Computed values

With DFT (PBEsol), we obtain for SrCo3AlGa intermetallic (P6_3/mmc) an energy of mixing from SrCo3Ga2 and SrCo3Al2 in the P6/mmm structure of 1.606 meV/atom, a Poisson's ratio (Hill average) of 0.274, a longitudinal speed of sound in a polycrystal of 5.439 km/s, a transverse speed of sound in a polycrystal of 3.033 km/s and an elastic Debye temperature of 406.1 K. Calculations on Sr2Co6AlGa3 (P-6m2) with DFT (PBEsol) yield an energy of mixing from SrCo3Ga2 and SrCo3Al2 in the P6/mmm structure of 0.371 meV/atom, a Poisson's ratio (Hill average) of 0.275, a longitudinal speed of sound in a polycrystal of 5.312 km/s, a transverse speed of sound in a polycrystal of 2.958 km/s and an elastic Debye temperature of 396.3 K.